Computed values

[PBEsol on HSE06 geometries] beta-Ga2O3 in C2/m, N on O's site next to S on O's site, charge 0, spin 1/2, on the O site with 3 Ga at a mean 1.91 Å and the O site with 3 Ga at a mean 1.87 Å, about C1 symmetry, nucleus: O with 3 Ga at 1.84 to 1.94 Å, 3.03 Å from the atom with the most spin (remark: this charge is never the stable one): isotropic hyperfine interaction with the oxygen-17 nucleus = -0.62 MHz, ¹⁷O dipolar hyperfine coupling T (A∥ = a_iso + 2T) = -4.10 MHz, ¹⁷O nuclear quadrupole coupling e²Qq/h = 6.27 MHz, integrated spin magnetization in the atom's Voronoi volume = 0.024 electrons
[HSE06 hybrid DFT] m-hafnium(IV) oxide, Ta–Lu defect pair (Ta_Hf–Lu_Hf), charge -1, spin 1/2, about C1 symmetry, nucleus: Ta with 7 O at 2.00 to 2.24 Å, part of the defect and with the most spin: integrated spin magnetization in the atom's Voronoi volume = 0.682 electrons, integrated s spin density inside the atomic PAW sphere = 0.080 electrons, local p-channel spin population (PAW-sphere projection) = 0.001 electrons, d-orbital spin population in the atom's PAW sphere = 0.676 electrons, f-orbital spin population in the atom's PAW sphere = 0.001 electrons
[LAK ΔSCF on r2SCAN geometries] monoclinic HfO2(010) sandwiched between TiN(001) electrodes, Hf atom (bonded to 6 O at 2.14 to 2.48 Å and 1 Hf at 3.08 Å; 2.1 Å from the defect's centre; 3.1 Å into the monoclinic HfO2(010) from the electrode's outer plane) at an O vacancy (4.4 Å into the monoclinic HfO2(010) from the electrode's outer plane) in a stack (remark: atoms' shifts narrowly missed their lab check; one small model of the interface; the stack has a lower, rebuilt form; without the defect, a final state screened by an electron from the metal, up to 1 eV under the poorly screened one; a final state screened by an electron from the metal, up to 1 eV under the poorly screened one; the frozen core made Hf's shifts 21% too large in test molecules): Hf 4f CLS vs. the same atom with the defect absent = -0.56 eV
[DFT-LDA] 4L GaSe (AbbA/BccB/CbbC/BaaB), stacking written from the bottom layer up, anion sites capitalized (remark: not checked against measurements): average electrostatic potential at the atoms of layer 2 relative to those of layer 1 (layers numbered from the bottom) = -22.2 mV, average electrostatic potential at the atoms of layer 3 relative to those of layer 2 (layers numbered from the bottom) = 2.1 mV, average electrostatic potential at the atoms of layer 4 relative to those of layer 3 (layers numbered from the bottom) = -42.0 mV
[r2SCAN meta-GGA] a-In–Ga–Zn–O with cation ratio In:Ga:Zn = 2:1:2, O atom (bonded to 1 In and 3 Zn; 3.34 Å from the defect) at interstitial H (charge +1; as a hydroxyl; nearest metals Zn at 2.5 Å, Zn at 2.6 Å, In at 2.8 Å, In at 2.8 Å and In at 3.2 Å) (remark: not checked against measurements; a learned potential made the glass; includes a lasting rearrangement of the glass; without the cell's charged background, about 0.2 eV higher per unit of positive charge; with the core hole its sign may differ): ΔEB(O 1s, initial state) with respect to the pristine-film O average = 0.17 eV, initial-state contribution to the O 1s binding energy shift, referenced to the same atom with no defect present = -0.01 eV
[r2SCAN+rVV10] a 3-atom Rh cluster on bare C54-TiSi2(001), lowest form found, including any reaction with the surface (remark: this method missed its lab check; may include a change of the surface itself; it reacts with the surface, and a lower structure may well be missing; the thin slab distorts; the surface is metastable, as it has a lower form): binding energy per atom relative to isolated adatoms (positive = bound) = 0.11 eV, formation energy per atom with respect to bulk metal = -2.06 eV, average binding energy per atom of the supported cluster, free-atom reference (positive = bound) = 7.84 eV
[r2SCAN meta-GGA] sodium at the coincidence-lattice interface between the (001) faces of Mo and TiN, area per solute 0.79 nm², supercell with 8:9 surface cells, rotation angle 45°, in-plane strains in TiN of -0.7% and -0.7% (remark: this method missed its lab check; an idealized interface, with no sites tried inside the TiN): solute-induced change in the work of separation per solute atom in the Rice-Wang model, solute on the TiN side after fracture (negative = embrittling) = -0.91 eV, ΔW_sep (solute on the TiN fracture surface) = -0.18 J/m^2
[rev-vdW-DF2] AbbA CbA HfSSe/GaSe bilayer, HfSSe on top with its Se plane facing GaSe, then Hf, then S, stacking listed bottom to top, anions in uppercase, layers strained to a common in-plane lattice constant (remark: not checked against measurements; sensitive to the choice of valence shells): relative energy ΔE referenced to AbbA BaC stacking = -14.78 meV per unit cell, van der Waals gap (distance between facing atomic planes) = 3.101 Å
[a collision-limit estimate on CCSD(T)//PBE0-D3(BJ)] the gas-phase reaction IrI4 → IrI3 + I (remark: not checked against measurements; a ground state's spin is unsure; the program warned about an electronic state): upper-bound log10 k(p→∞) at 200 °C, with k in s⁻¹ = -0.9, upper-bound log10 k(p→∞) at 300 °C, with k in s⁻¹ = 2.2, upper-bound log10 k(p→∞) at 400 °C, with k in s⁻¹ = 4.4
[r2SCAN+rVV10] barium-doped HfO2, monoclinic P21/c polymorph, 6.25% cation-site substitution, 3.12% of O sites vacant as compensation, in-plane cell vectors of the polar phase's (001) plane scaled by -2% biaxial strain, own orientation of lowest energy, one special quasi-random Hf30Ba2O62 cell (remark: not checked against measurements; the monoclinic phase is strongly distorted): energy difference from the polar Pca2_1 film, E − E_film(Pca2_1) = 20.6 meV per formula unit
[PBEsol on r2SCAN geometries] OsAl in Pm-3m, no. 221, Zr-on-Al substitution (Zr_Al), chemical potentials bounded by the elemental phases or spontaneous vacancy formation, competing compounds not considered (remark: not checked against measurements): dissolution energy of Zr from bulk Zr (Os-rich) = -0.82 eV, dissolution energy of Zr from bulk Zr (Al-rich) = -0.12 eV
[PBE0-D3(BJ) on r2SCAN+rVV10 geometries] amorphous phosphosilicate with a 1:8 phosphorus-to-silicon atom ratio (represented by Si32P4O74), reaction P-O + H2S → P-SH + H-O of one molecule with one P-O bond, one bond, 1.59 Å, low-TS and low-product site, attacked P: 4 O, leaving O: 1 P, 1 Si, at 136° to the bond (remark: the glass is a bond-switching model; the highest of 2 saddles; a higher saddle may lie on the way): calculated Eg (Γ point, TS) = 6.55 eV
[PBEsol on r2SCAN+rVV10 geometries] short-circuited W(110)/ZrO2(001)/W(110) capacitor with a polar Pca2_1 film, 8 cation planes thick, bcc W strained to fit the film, abrupt single-domain model, polarization counted from cubic fluorite, with 1/2 O removed and 1/2 N added for each outermost cation at its top interface, at the bottom electrode (remark: the same calculation in r2SCAN+rVV10 missed its lab check; includes any change in the interface's bonding): ΔφBn on switching P from pointing toward the electrode to pointing away from it = -0.33 eV
[harmonic transition-state theory on optB88-vdW//rev-vdW-DF2] the reaction Ru(C6H6)(chd)* → Ru(C6H6)* + chd* on Ru(10-11), chd: 1,3-cyclohexadiene (remark: the same calculation in rev-vdW-DF2 missed its lab check on barriers; an adsorbate's ring lies on the surface, and has nearly left its metal; the path may rise further; only an estimate, as no saddle converged): log10 of the reverse rate coefficient in s⁻¹ per surface site at 300 °C, for unit coverages of the reacting species = -21.9
[r2SCAN meta-GGA] amorphous Ga-Zn oxide (Ga:Zn = 1:1), Zn atom (neighbours O at 2.02, 2.02 and 2.08 Å; H at 1.58 Å; nearest metal Ga at 2.84 Å; 1.58 Å from the defect) at interstitial H (charge -1; as H on metal; nearest metals Zn at 1.6 Å, Zn at 1.8 Å, Ga at 3.1 Å, Ga at 3.2 Å and Zn at 3.3 Å) (remark: not checked against measurements; a learned potential made the glass; usually not the lowest form at this charge; without the cell's charged background, about 0.2 eV higher per unit of positive charge; with the core hole its sign may differ): ΔEB(Zn 1s, initial state) with respect to the pristine-film Zn average = 0.73 eV, initial-state contribution to the Zn 1s binding energy shift, referenced to the same atom with no defect present = 0.12 eV
[HISS] beta-carborundum, Co-on-Si substitution (Co_Si), total spin moment of 0 μB in the +1 charge state and 1 μB in the 0 charge state (remark: from an extrapolated curve; such barriers missed their lab check, and real ones can be far lower): classical electron trapping barrier from configuration-coordinate potential energy curves, defect charge +1 before capture = 1.50 eV